| formula | symmetry | theory | result |
|---|---|---|---|
| orthorhombic Bi4Ti3O12 | Aea2, no. 41 | DFT-r2SCAN | percent change in lattice parameter a per 1% change in volume 0.22; percent change in lattice parameter b per 1% change in volume 0.40; linear strain along c (%) per 1% increase in volume 0.38 |
| SrCu4As2 | R-3m, no. 166 | DFT-r2SCAN | percent change in lattice parameter a per 1% change in volume 0.28; linear strain along c (%) per 1% increase in volume 0.44 |
| FeSnSbO6 | P4_2nm, no. 102 | r2SCAN+U | percent change in lattice parameter a per 1% change in volume 0.40; linear strain along c (%) per 1% increase in volume 0.19 |
| YCu3V4O12 | C2/m, no. 12 | r2SCAN+U | percent change in lattice parameter a per 1% change in volume 0.32; percent change in lattice parameter b per 1% change in volume 0.33; linear strain along c (%) per 1% increase in volume 0.33 |
| ordered Mg0.5Hg0.5Te | R3m, no. 160 | r2SCAN+rVV10 | percent change in lattice parameter a per 1% change in volume 0.32; linear strain along c (%) per 1% increase in volume 0.37 |
| Ti5S8 | C2/m, no. 12 | DFT-r2SCAN | percent change in lattice parameter a per 1% change in volume 0.37; percent change in lattice parameter b per 1% change in volume 0.32; linear strain along c (%) per 1% increase in volume 0.32 |
| Ba2SrTeO6 | R-3, no. 148 | DFT-r2SCAN | percent change in lattice parameter a per 1% change in volume 0.32; linear strain along c (%) per 1% increase in volume 0.37 |
| Ruddlesden-Popper Ba4Zr3S10 | I4/mmm, no. 139 | r2SCAN+rVV10 | percent change in lattice parameter a per 1% change in volume 0.32; linear strain along c (%) per 1% increase in volume 0.36 |
| V3AlC | Cmcm | DFT-r2SCAN | percent change in lattice parameter a per 1% change in volume 0.28; percent change in lattice parameter b per 1% change in volume 0.40; linear strain along c (%) per 1% increase in volume 0.32 |
| Pd3P2S8 | P-3m1, no. 164 | r2SCAN+rVV10 | percent change in lattice parameter a per 1% change in volume 0.41; linear strain along c (%) per 1% increase in volume 0.18 |
| WRu3 | Pmmn | DFT-r2SCAN | percent change in lattice parameter a per 1% change in volume 0.30; percent change in lattice parameter b per 1% change in volume 0.35; linear strain along c (%) per 1% increase in volume 0.35 |
| Ba5Al5Pb | P-6m2, no. 187 | DFT-r2SCAN | percent change in lattice parameter a per 1% change in volume 0.35; linear strain along c (%) per 1% increase in volume 0.30 |
| omega-Zr | P6/mmm | DFT-r2SCAN | percent change in lattice parameter a per 1% change in volume 0.34; linear strain along c (%) per 1% increase in volume 0.31 |
| ferroelectric LiNbO3 | R3c, no. 161 | DFT-r2SCAN | percent change in lattice parameter a per 1% change in volume 0.36; linear strain along c (%) per 1% increase in volume 0.27 |
| ordered Ga0.5Al0.5Sb | P-4m2, no. 115 | r2SCAN+rVV10 | percent change in lattice parameter a per 1% change in volume 0.34; linear strain along c (%) per 1% increase in volume 0.32 |
| ordered Sr0.5Ca0.5Ga2O4 | Imm2, no. 44 | DFT-r2SCAN | percent change in lattice parameter a per 1% change in volume 0.42; percent change in lattice parameter b per 1% change in volume 0.27; linear strain along c (%) per 1% increase in volume 0.31 |
| Nb2VO6 | P4_2/mnm, no. 136 | r2SCAN+U | percent change in lattice parameter a per 1% change in volume 0.37; linear strain along c (%) per 1% increase in volume 0.26 |
| La2NTeF | I-4m2, no. 119 | DFT-r2SCAN | percent change in lattice parameter a per 1% change in volume 0.28; linear strain along c (%) per 1% increase in volume 0.45 |
| CaPtSn | Pnma, no. 62 | DFT-r2SCAN | percent change in lattice parameter a per 1% change in volume 0.49; percent change in lattice parameter b per 1% change in volume 0.31; linear strain along c (%) per 1% increase in volume 0.20 |
| Y6N5 | C2/m | DFT-r2SCAN | percent change in lattice parameter a per 1% change in volume 0.34; percent change in lattice parameter b per 1% change in volume 0.34; linear strain along c (%) per 1% increase in volume 0.33 |
| Co8Al | I4/mmm, no. 139 | DFT-r2SCAN | percent change in lattice parameter a per 1% change in volume 0.33; linear strain along c (%) per 1% increase in volume 0.34 |
| Ta3Co5B2 | P4/mbm, no. 127 | DFT-r2SCAN | percent change in lattice parameter a per 1% change in volume 0.35; linear strain along c (%) per 1% increase in volume 0.30 |
| Tl2SiS3 | P-1 | r2SCAN+rVV10 | percent change in lattice parameter a per 1% change in volume 0.54; percent change in lattice parameter b per 1% change in volume 0.32; linear strain along c (%) per 1% increase in volume 0.22 |
| SrAs3 | C2/m | r2SCAN+rVV10 | percent change in lattice parameter a per 1% change in volume 0.26; percent change in lattice parameter b per 1% change in volume 0.32; linear strain along c (%) per 1% increase in volume 0.43 |